Q: What does r²SCAN+rVV10//rev-vdW-DF2 give for the reaction Rh(EtCp)(chd)* → Rh(cyclo[C(CHCH3)CHCHCHCH])(chd)* + H* on Rh(100) (chd: 1,3-cyclohexadiene) (remark: the same calculation in rev-vdW-DF2 missed its lab check)?
A: The barrier height from the adsorbed reactant to the transition state is 0.23 eV and the TS energy vs. gas-phase reactant is -2.10 eV.

Q: What does rev-vdW-DF2 give for the reaction Mo(C6H6)2* → Mo(cyclo[CCHCHCHCHCH])(C6H6)* + H* on Mo(321) precovered with 6.6 CO per nm² (1.67 nm² cell) (remark: this method missed its lab check on clean surfaces' barriers; a bond is so stretched that an adsorbate may be little more than its pieces)?
A: The barrier height from the adsorbed reactant to the transition state is 0.75 eV.

Task: estimate the RPBE//rev-vdW-DF2 result for the dissociation step *CHC(O)CC(CH)O → *CHC(O)CCO + *CH on the (100) facet of Ir.
Answer: barrier height from the adsorbed reactant to the transition state 0.84 eV

Q: What does r²SCAN+rVV10//rev-vdW-DF2 give for Ta(NH₂)F₅* → Ta(NH₂)F₄* + F* on the N-terminated ε-TaN(101̄1) surface (remark: the same calculation in rev-vdW-DF2 missed its lab check; a bond is so stretched that an adsorbate may be little more than its pieces)?
A: The barrier height from the adsorbed reactant to the transition state is 0.12 eV.